First-principles data

LiRhAs (Pnma) by r2SCAN => density 6.63 g/cm³, cohesive energy 4.01 eV/atom, states at Fermi level 0.44 per eV per atom
Fe2Co4AlAs (No. 123) by r2SCAN => density 8.02 g/cm³, energy above competing phases 40 meV/atom, cohesive energy 4.60 eV/atom, states at Fermi level 0.14 per eV per atom
Ni3Te4 (No. 227) by PBE => density 7.37 g/cm³, energy above competing phases -7 meV/atom, cohesive energy 3.62 eV/atom, states at Fermi level 0.69 per eV per atom
CrV3O6 (No. 1) by r²SCAN+U => density 4.98 g/cm³, energy above competing phases 5 meV/atom
KMn4AsSe3 (Cmcm) by r2SCAN => density 3.84 g/cm³, cohesive energy 3.59 eV/atom
C5H10PN (No. 8) by r²SCAN+D4 => density 1.12 g/cm³, energy above competing phases 164 meV/atom
KBa2IO6 (No. 225) by r2SCAN => density 5.54 g/cm³, energy above competing phases 17 meV/atom, cohesive energy 4.24 eV/atom
La2SiB7 (No. 65) by r2SCAN => density 5.15 g/cm³, energy above competing phases 83 meV/atom, cohesive energy 6.16 eV/atom, states at Fermi level 0.15 per eV per atom
Co6PdPt (P63/mmc) by r2SCAN => density 11.33 g/cm³, energy above competing phases 29 meV/atom, cohesive energy 4.80 eV/atom, states at Fermi level 0.60 per eV per atom
Cs3Ag3Bi2 (No. 166) by PBE => density 5.83 g/cm³, energy above competing phases -12 meV/atom, cohesive energy 2.13 eV/atom
ZrMnSi (No. 62) by r2SCAN => density 5.94 g/cm³, energy above competing phases -78 meV/atom, cohesive energy 5.30 eV/atom, states at Fermi level 0.24 per eV per atom
NaSbTeSe (No. 19) by r²SCAN+rVV10 => density 5.03 g/cm³, energy above competing phases 18 meV/atom, cohesive energy 2.91 eV/atom
corundum-type In2O3 (R-3c) by r2SCAN => density 7.23 g/cm³, energy above competing phases 21 meV/atom, cohesive energy 4.49 eV/atom [experimental value: density = 7.31 g/cm³ (corundum type, calculated from cell); In2O3 (Ia-3): cohesive energy = 4.46 eV per atom (heats of formation)]
LiFeF4 (No. 13) by r²SCAN+U => density 3.60 g/cm³, energy above competing phases 6 meV/atom
Mn4NCl5 (No. 82) by r²SCAN+U => density 2.65 g/cm³, energy above competing phases 120 meV/atom
cubic rubidium manganese trichloride by r²SCAN+U => density 3.14 g/cm³, energy above competing phases -10 meV/atom [experimental value: RbMnCl3 (hexagonal, hexagonal BaTiO3 type, P63/mmc): density = 3.107 g/cm³ (X-ray density)]